With HSE06, we obtain for the (010) face of ordered Cd0.25Zn0.75Se0.5Te0.5 [Cm] (8.4 Å thick film) a theoretical minimum vertical band gap of 2.645 eV.
Calculations on Bi2Te3SeCl8 [P1] with HSE06+D3 yield a volume of 33.4 A^3/atom.